Simulation summary

[PBEsol on HSE06 geometries] rutile titanium(IV) oxide (P42/mnm), H_i, charge 0, spin 1/2, about C1 symmetry, nucleus: Ti with 6 O at 1.97 to 2.12 Å, with the most spin (remark: hardly checked against measurements for such a metal; much of the isotropic part may be the PAW potential's error; the orbital term is left out, and may be large): isotropic ⁴⁷Ti hyperfine coupling a = 13.9 MHz
[PBEsol + Landauer transport] Mo at the (11-23)[1-100] symmetric tilt grain boundary in hcp Ru, substitutional (Ru replaced), solute loading 1.21 atoms per nm² (remark: the same calculation in r2SCAN missed its lab check on pure metals' clean boundaries; may not be converged): specific resistance added to the clean boundary's = -0.003 fΩ m², specific resistance = 0.645 fΩ m², mean electron reflection probability = 52.7 %, Landauer conductance per area = 0.8173 ×10¹⁵ S/m²